Computed values

trigonal In6Al2As7Sb (space group P3m1, no. 156); r2SCAN; ΔE_f -0.38 eV atom⁻¹
orthorhombic PtNi2 (space group Cmcm, no. 63), (001) slab, t_film = 9.2 Å; optB88-vdW; workfunction 5.01 eV
tetragonal Sc2VNi9 (space group P4/mmm, no. 123), W atom occupying a vanadium lattice site, substituted fraction x = 1/4; PBEsol; substitution energy 0.39 eV
hexagonal Mg4Pt2InAl (space group P-6m2, no. 187), (11-20) slab, t_film = 6.7 Å; HSEsol; workfunction 4.14 eV